Pb2SnZn3As3Sb3 (No. 8) by r2SCAN → E_f -0.07 eV atom⁻¹
Ga4InN3Sb2 (No. 44) by MACE-MPA-0 (machine-learned potential) → E_f -0.06 eV atom⁻¹